Calculations on Sc₂AuCu (#225) with r2SCAN meta-GGA yield a ρ_calc of 7.977 g/cm³, a mean NN distance of 2.872 Å, a lattice parameter along the a axis of 6.633 Å and an avg. NN distance at the Sc site (8 neighbors) of 2.872 Å.